Calculated properties

- α-cristobalite SiO₂(101) with 4.9 Q³ silanols/nm², Sb atom (in C5H14OSbSeSi; bonded to O and Se, and to O of the surface) of the adsorbed product of the step O-Sb(OEt)2* + Se(SiMe3)2 → O-Sb(OEt)(Se(SiMe3))* + SiMe3(OEt) (earlier: Sb(OEt)3 binds at O-H and loses OEt as EtOH), surface coverage 0.61 nm⁻²: HSE06 ΔSCF on r2SCAN+rVV10 geometries (remark: its lab check passed, but had no case like this; its calibration, in a metal, may not carry over; the product may have lower forms; less sure, as electrons probably drifted into a level that the hole pulls down) Sb 3d5/2 core-level binding energy (CLBE, from the surface's pre-adsorption vacuum level, aligned to one measured peak) 535.99 eV